Simulation summary

| Crystal | Space group | Case | Functional | Remark | ¹⁹⁷Au isotropic hyperfine coupling constant [MHz] | ¹⁹⁷Au anisotropic hyperfine coupling b (A<sub>∥</sub> = a + 2b) [MHz] |
|---|---|---|---|---|---|---|
| diamond cubic elemental silicon | #227 | gold substitutional adjacent to the vanadium interstitial, charge +1, spin 1/2, about C2v symmetry, nucleus: Au with 4 Si at 2.40 to 2.46 Å and 1 V at 2.75 Å, part of the defect, 2.75 Å from the atom with the most spin | DD-PBE0 on HSE06 geometries | transition-metal guests' couplings missed their lab check; the ground state is unsure; may be spin-contaminated; rough, as it's sensitive to the k-mesh; the orbital term is left out, and may be large | 27.6 | -11.6 |
| wurtzite gallium mononitride | - | gallium-site gold, charge -1, spin 1/2, about C3v symmetry, nucleus: Au with 4 N at 2.15 to 2.22 Å, part of the defect and with the most spin | DD-PBE0 on HSE06 geometries | transition-metal guests' couplings missed their lab check; the orbital term is left out, and may be large | -105 | 26.2 |